the gas-phase dissociative ionization e⁻ + i-C3F7CN → CF3CFCN + CF3⁺ + 2 e⁻ (parent molecule: heptafluoroisobutyronitrile) was studied in PBE0-D3(BJ)//ωB97X-D3(BJ), where its thermodynamic energy threshold E$_{thr}$ at 0 K equals 12.20 eV.
Within r²SCAN ΔSCF on r²SCAN+rVV10 geometries, an F atom (in F3Si; bonded to Si) of reacted SiF4 (split into F3Si (on W) and F (on W)) on bare W(110) slab (adsorbate coverage of 0.88 per nm²) (remark: its lab check passed, but had no case like this; other products may be lower) is found to have a F 1s BE (vs. E$_{F}$, one-point calibration to experiment) of 685.84 eV.
Within DFT (LDA), polar orthorhombic ZrO$_{2}$ (space group 29) with cation-site Co at 3.12% and compensating O vacancies on 1.56% of the O sublattice (zero stress, one Zr$_{31}$CoO$_{63}$ special quasirandom structure (SQS)) (remark: not checked against measurements; the gap is narrow, which makes responses unsure) is found to have a direction-averaged optical permittivity of 5.54.
The $\mathrm{Va_{O}}$–$\mathrm{C_{Si}}$ pair in α-quartz silica (space group P3$_{2}$21, trigonal) (lowest-energy configuration for each charge state) was studied in DD-r²SCAN (remark: depends on the cell's size; not checked against measurements), where its Ω$_{rel}$ for q = -2 with E$_{F}$ at the valence-band maximum equals -9.3 Å3, its V$_{rel}$ (q = -2, E$_{F}$ = CBM) equals -50.7 Å3, its biaxial strain coefficient of the formation energy ((001) plane, tensile strain positive) in charge state -2, Fermi energy at the valence-band maximum equals 8 meV/%, its lowest slope of formation energy vs. tensile strain among defect orientations, uniaxial stress along [100], charge -2, Fermi level at the valence band maximum equals -50 meV/% and its upper limit over orientations of the formation energy vs. tensile strain slope, uniaxial stress along [100], charge -2, Fermi energy at the valence band edge equals 55 meV/%.
Cleavage through a sheet of Te on Al sites in the (111) plane of aluminum (space group Fm$\bar{3}$m, cubic) (tellurium sheet concentration 3.63/nm², equivalent to 1 in every 4 primitive planar cells, neutral supercell, split at an interlayer distance of 2.30 Å) was studied in PBEsol on rescaled r²SCAN geometries (remark: not checked against measurements; the guests' form in the crystal is probably only metastable), where its W$_{sep}$(with Te) − W$_{sep}$(pure) per Te atom for rigid cleavage equals -0.89 eV, its ideal cleavage strength (rigid separation, estimated at the opening where the r2SCAN stress peaks) equals 8.49 GPa and its estimated change in peak cohesive stress (σ$_{max}$ − σ$_{max}$,pure)/σ$_{max}$,pure at the r2SCAN peak-traction opening equals -30.1 %.
Within r²SCAN+rVV10//rev-vdW-DF2, the surface reaction CH$_{3}$C(O)CHC(O)CH$_{2}$O(ads) + O(ads) → CH$_{3}$C(O)CHC(O)CHO(ads) + OH(ads) on Cu(111) (remark: not checked against measurements) is found to have a surface reaction energy ΔE, each adsorbate in its own cell of -0.22 eV.
Tricarbonyl(trimethylenemethane)ruthenium adsorbed on a full inhibitor layer of (dimethylamino)trimethylsilane (bound by SiMe3(NMe2) + H* → SiC3H9* + C2H7N; 2.5 per nm²) on native-oxide model for ruthenium consisting of a disordered RuO$_{2}$ layer on Ru(0001) with 3.8 OH per square nanometre (in-plane cell area 1.57 nm², pressure of the gas 10 Pa) was studied in transition-state theory on optB88-vdW//r²SCAN+rVV10 (remark: not checked against measurements; its electronic state is in doubt; one patch of a glass that a learned potential made; with estimated vibrations), where its common logarithm of the fraction of sites occupied by the intact molecule at equilibrium at 250 °C, disregarding reactions equals -8.0.
a lone Cr atom on free-standing graphene with a single C vacancy, strained by +4% biaxially was studied in RPBE on r²SCAN+rVV10 geometries (remark: not checked against measurements; leaving the opening costs more), where its cross-layer diffusion barrier starting at the landing site equals 1.94 eV.
the aqueous conversion of [Ga(C4H3O6)(H2O)3] (octahedral, singlet, ligand bound by 1 alcohol O and 2 carboxyl O, protonated at alcohol O) to [Ga(C4H4O6)(OH)(H2O)2] (octahedral, singlet, ligand bound by 1 alcohol OH and 2 carboxyl O, protonated at alcohol O and coordinated alcohol O) (balanced by liquid water; ligand, in any protonation state: L-tartrate) was studied in LC-ωPBE-D3(BJ)/SMD//B3LYP-D4 with no outer waters (remark: not checked against measurements), where its standard ΔG at 25 °C equals 7.5 kJ/mol.
The $\mathrm{C_{O}}$–$\mathrm{C_{O}}$ pair in bixbyite indium oxide (space group Ia$\bar{3}$, cubic) (charge +2, atom: In with 4 O at 2.10 to 2.15 Å and 2 C at 2.27 Å, 2.3 Å from the defect) was studied in r²SCAN ΔSCF (remark: such values missed their lab check, which had only other elements), where its In 3d XPS chemical shift vs. the equivalent site in the defect-free crystal equals 1.10 eV, its ΔE$_{B}$(In 3d) relative to the perfect-crystal In site average equals 1.11 eV, its initial-state contribution to the In 3d core-level shift relative to the same site in the perfect crystal equals 1.27 eV and its screening contribution to the In 3d binding-energy shift with respect to the corresponding site in the pristine crystal equals -0.17 eV.
Within DFT (PBEsol), polar orthorhombic (Pca21) HfO2 with Si on 3.12% of the cation sites (stress-free, one quasi-random Hf31SiO64 cell, single domain, axis 1 the long one and 3 along the polarization as counted from fluorite) (remark: not checked against measurements) is found to have an elastic stiffness C$_{11}$ of 344 GPa, an elastic stiffness C$_{22}$ of 382 GPa, an elastic stiffness C$_{33}$ of 385 GPa, an elastic stiffness C$_{23}$ of 132 GPa, an elastic stiffness C$_{13}$ of 106 GPa and an elastic stiffness C$_{12}$ of 131 GPa.
A $\mathrm{Bi_{Ga}}$ center in gallium nitride (BTE-RTA at 300 K, neutral defect density of 1e20 cm^-3) was studied in PBEsol (partly with r²SCAN force constants) + T-matrix and Boltzmann transport (remark: the same calculation in r2SCAN missed its lab check), where its frequency below which phonons contribute 50% of κ$_{L}$ equals 4.0 THz and its Λ$_{ph}$ at 50% cumulative κ$_{ph}$ equals 110 nm.
CH$_{4}$ adsorbate on a bare β-Si$_{3}$N$_{4}$(0001) slab (non-dissociative adsorption, θ = 0.67 nm⁻²) was studied in HSE06-D3//r²SCAN+rVV10 (remark: not checked against measurements; the surface is metastable, as it has a lower form; at best metastable, as a reacted form is lower in r2SCAN+rVV10), where its E$_{ad}$ (negative values indicate attraction to the surface) equals -0.45 eV.
Within ωB97M-V/SMD//B3LYP-D4, the aqueous cleavage of the Sn-O bond of Sn(OH)3-OSn(OH)3 (a cluster model of SnO2) by water (2 further explicit waters, in pure water, hydrolysis) (remark: this method missed its lab check; in ωB97M-V/SMD it lies below a neighboring minimum, so is no barrier from that side; includes the metal's uptake of water; the metal may hold too few waters; forms with a further bridge, which can be much lower, were left out) is found to have a transition-state Gibbs energy with respect to the separated reactants (Sn–O scission, 25 °C) of -31.5 kJ/mol.
Within ωB97X-D3(BJ), gaseous GaHMe2⁻ (doublet, anion of: hydridodimethylgallium) (remark: the ion is at best metastable) is found to have an energy of zero-point vibrations of 2.066 eV.
Within rev-vdW-DF2, the reaction cyclo[C(C(C)2)CHCHC(CH2)CHCH]* → cyclo[C(CC)CHCHC(CH2)CHCH]* + C* on Ru(0001) (remark: not checked against measurements) is found to have a surface reaction energy ΔE, each adsorbate in its own cell of 0.01 eV.
The reaction Ru(chd)(CO)3 → C9H7O3Ru* + H* (by C-H scission, on the surface's metal atoms; Ru(chd)(CO)3 = tricarbonyl(1,3-cyclohexadiene)ruthenium) at a full inhibitor layer of butanal (bound by butanal → C4H7O* + ½ H2; 5.6 per nm²), less one molecule per cell, on clean TiN(100) surface (in-plane cell area 1.78 nm², pressure of the gas 10 Pa) was studied in transition-state theory on optB88-vdW//r²SCAN+rVV10 (remark: not checked against measurements; a product has no bond to the surface, and might desorb; assumes that the H is carried off; its electronic state is in doubt; with estimated vibrations), where its common logarithm of the net per-site reaction rate in s⁻¹ at 150 °C, competition from other reactions ignored equals -18.1, its common logarithm of the net per-site reaction rate in s⁻¹ at 250 °C, competition from other reactions ignored equals -15.0 and its common logarithm of the net per-site reaction rate in s⁻¹ at 350 °C, competition from other reactions ignored equals -12.9.
the second transition state in the aqueous cleavage of the Si-O bond of Si(OH)2-O in the ring Si(OH)2O(Si(OH)2O)3 (a cluster model of SiO2) by HF (3 further explicit waters, etchant at 1 mol/L, associative path; at this point: H transfer) was studied in ωB97M-V/SMD//B3LYP-D4, where its bond order (Wiberg) of the Si–O linkage to the departing fragment equals 0.56, its IAO charge on the central Si atom equals 1.94 e and its IAO atomic charge on the departing O atom equals -1.04 e.
Within B2GP-PLYP-D3(BJ)//ωB97X-D3(BJ), the gas-phase dissociative ionization e⁻ + mmp → Me2CO⁺ + CH2OMe + 2 e⁻ (parent molecule: 1-methoxy-2-methyl-2-propoxyl radical) (remark: not checked against measurements) is found to have a thermodynamic energy threshold E$_{thr}$ at 0 K of 9.48 eV.
Within ωB97M-V/SMD//B3LYP-D4, OH⁻-induced splitting of GeHF$_{2}$-SiH$_{3}$ (SiGe model cluster) at its Ge–Si bond under aqueous conditions (associative pathway, 3 additional explicit waters, etchant concentration 1 mol/L) (remark: this method missed its lab check; no saddle was found, so a constrained structure stands in for it) is found to have a ΔG(isolated reactants → transition state 2) for cleavage of the Ge–Si bond at 25 °C of 81.8 kJ/mol.
Within PBEsol on rescaled r²SCAN geometries, a free-standing 0.59 nm thick (001) film of niobium arsenide (space group I4$_{1}$md, tetragonal) (4 atomic layers thick, inequivalent surfaces, Nb-terminated top covered by an ordered fluorine overlayer at 8.3 atoms nm⁻², T = 300 K, current ∥ the less conductive in-plane ⟨100⟩ axis) (remark: not checked against measurements; functionals differ widely on its moments) is found to have a conductance per unit width in the ballistic limit of 1.84 G₀/nm, a ballistic conductance per unit area of 0.244 ×10¹⁵ S/m², a (G$_{bal}$/A)/(G$_{bal}$/A)_bulk of 4.49, an electrical conductivity normalized to the bulk value for the same constant relaxation time of 1.62 and a G$_{bal}$/G$_{bal}$,clean along the same crystal direction of 0.389.
An O atom (bonded to 3 In and 1 Zn at 2.05 to 2.25 Å) in amorphous indium gallium zinc oxide with an atomic ratio of In:Ga:Zn = 4:1:1 (sample 1, generated by quenching, no defect introduced) was studied in r²SCAN with semicore states (remark: such values missed their lab check; a learned potential made the glass), where its C_Q (e²qQ/h) of ¹⁷O equals 0.99 MHz.
A surface F atom (bonded to 2 Hf; 3.0 Å below the adsorbate-free surface's top heavy atom) beside intact adsorbed acetylacetone (enol) on fluorinated m-HfO$_{2}$($\bar{1}$11) at a coverage of 18.3 F atoms nm⁻² (adsorbate coverage of 0.76 per nm²) was studied in PBEsol ΔSCF on r²SCAN+rVV10 geometries (remark: its lab check passed, but had no case like this; the surface is metastable, as it has a lower form; a bond of the surface opens), where its F 1s BE (vs. E$_{vac}$ of the adsorbate-free surface, one-point calibration to experiment) equals 693.13 eV.
A vacancy on O's site in zinc oxide (defects of charge +2 at 1×10²⁰ cm⁻³, no scattering by free electrons or holes, mean over crystal directions) was studied in HSE06 (partly with r²SCAN force constants) + T-matrix and Boltzmann transport (remark: the same calculation in r2SCAN missed its lab check on dopants that give free carriers; the defect's scattering is probably a little low; a lower structure may have been missed; this charge state may not be the stable one), where its suppression of the phonon thermal conductivity at 300 K equals 42 % and its additional thermal resistivity at 300 K equals 14 m K/kW.